DFT results

L12 CrPt3 (space group Pm-3m), Ir substituting for Pt, 1 in 24
functional: PBEsol+DMFT
largest lasting moment of a d shell in the paramagnet: 3.515 μB
largest instantaneous moment of a d shell: 3.762 μB

Pd6SiSb2 (space group P-62m)
functional: DFT (PBEsol)
volume: 16.1 Å³ per atom

Ag8Cu (space group P-1), (010) surface, 9.7 Å film
functional: DFT (r2SCAN)
remark: doubtful
density of states within about 0.2 eV of the Fermi level: 0.305 states/eV per atom

wurtzite-derived Zn2SbN3 (space group Cmc21)
functional: DFT (PBEsol)
shear modulus (Hill average): 66.08 GPa
Young's modulus (Hill average): 172.2 GPa
Poisson's ratio (Hill average): 0.303
longitudinal speed of sound in a polycrystal: 6.078 km/s
transverse speed of sound in a polycrystal: 3.232 km/s
elastic Debye temperature: 458.6 K

Sr-Cu compound Sr2Cu (space group C2/m), (010) slab, film thickness 8.6 Å
functional: hybrid DFT (HSE06)
density of states within about 0.2 eV of the Fermi level: 0.815 states/eV per atom

Zr2TiGeO8 (space group Cmmm), point defect N_O (next to 1 Ge and 2 Zr), sublattice concentration 1/32
functional: hybrid DFT (HSE06)
calculated widest gap near the Fermi level: 2.555 eV
calculated gap between filled and empty levels: 2.555 eV
net spin moment of the cell: 1 μB
largest spin moment on one atom: 0.670 μB

Ni-Al compound Ni3Al (space group Pmmn), (100) slab, film thickness 4.0 Å
functional: WC
remark: doubtful: it includes the strain energy of another functional's geometry
surface energy: 2.11 J/m²

MgAl2Se2S2 (space group C2)
functional: hybrid DFT (HSE06)
bulk modulus: 43 GPa

silver vanadium telluride Ag3VTe4 (space group P-43m), point defect Bi_Te, sublattice concentration 1/16
functional: PET-MAD-S 1.6+D3(BJ) (machine-learned potential)
substitution energy: 1.33 eV

Mg-Sn compound MgSn3 (space group I4/mmm), point defect Bi_Sn (site 2 of 2), sublattice concentration 1/24
functional: BEEF-vdW
density of states within about 0.4 eV of the Fermi level: 0.502 states/eV per atom

Y2HfN3 (space group P-3m1), neutral N vacancy (next to 3 Hf and 3 Y), 24-atom cell, from the pure elements
functional: r²SCAN+rVV10+SOC
formation energy: 4.67 eV

calcium silver zinc silicide CaAgZnSi2 (space group I-4m2), point defect Cd_Ag, sublattice concentration 1/5
functional: hybrid DFT (HSE06)
density of states within about 0.4 eV of the Fermi level: 0.149 states/eV per atom